Computed values

* tetragonal YMnRuGe2 (I-4m2): MACE-MPA-0 (machine-learned potential) ΔE_f -0.61 eV atom⁻¹
* cubic Mo15Ru (Pm-3m): PET-OMat-S (machine-learned potential) ΔE_f 0.03 eV atom⁻¹
* orthorhombic Sc5Ga3N8 (C222): PBEsol ΔE_f -1.31 eV atom⁻¹
* tetragonal Mo3Al4 (I4/mmm): SOGGA ΔE_f -0.17 eV atom⁻¹